* Be3HgS2Se2 (space group #25), +2% (010) biaxial strain, out-of-plane dimension fixed: r²SCAN+SOC (remark: doubtful) mh* (harmonic average over directions) 0.691 m_e
* BaO2Sr (space group #166), +1.5% shear deformation between [0001] and [11-20]: PET-MAD-S 1.6 (machine-learned potential) (remark: without LO-TO splitting) top zone-centre optical mode 417 cm-1
* PbFCl-type bismuth(III) oxybromide: r²SCAN mh* (harmonic average over directions) 0.967 m_e
* AlCo4Ti (space group #216): LDA N(E) within ~0.2 eV of EF 1.126 states/eV per atom